vacancy-ordered double perovskite SnRb₂Cl₆ (Fm3̄m, cubic), uniaxial [110] strain of -3% | r2SCAN | electron band mass 0.51 m_e
inverse spinel Ga₂NiO₄ (Imma, orthorhombic) | r2SCAN | maximum site-projected spin moment 1.660 μB
InSc₃N₄ (P4/mmm, tetragonal), uniaxial [100] strain of -1% | PET-MAD-S 1.6 (machine-learned potential) | softest optical mode frequency at q = 0 (negative if unstable) 129.3 cm-1
PtS2, sheet, +2% biaxial strain in its plane | PBE+SOC | direction-averaged hole mass m_h (harmonic mean) 0.847 m_e
B8N7P (Pm) | PET-MAD-S 1.6 (machine-learned potential) | softest optical mode frequency at q = 0 (negative if unstable) 274.5 cm-1
Ga₂Tl₂SeTe₃ (Fmm2, orthorhombic), P = 4.5 GPa | PBE+D4 | atomic volume 25.9 Å^3/atom
Cd₃Zr (Pm3̄m, cubic) | PET-OMat-S (machine-learned potential) | softest optical mode frequency at q = 0 (negative if unstable) 92.99 cm-1
GeSiO₄ (Cmmm, orthorhombic), P = 4 GPa | GW (G0W0@PBE) | theoretical bandgap 5.32 eV
purple plague (AuAl2) (Fm-3m), -0.8% uniaxial strain along [001] | PBE (remark: without LO-TO splitting) | highest optical phonon frequency at Γ 258 cm-1
CrPdO₂ (C2/m, monoclinic), -1.5% equibiaxial strain in (010) | PBE | net magnetic moment μ 0.00 μB/atom
B₂NAs (P6̄m2, hexagonal) | r2SCAN+rVV10 | electron band mass 0.12 m_e
MoNbB₄ (Pmmm, orthorhombic) | PBEsol | lattice parameter a 3.053 Å | cell length b 3.287 Å | c 5.292 Å | crystal density 7.259 g/cm3 | ⟨d_NN⟩ 1.971 Å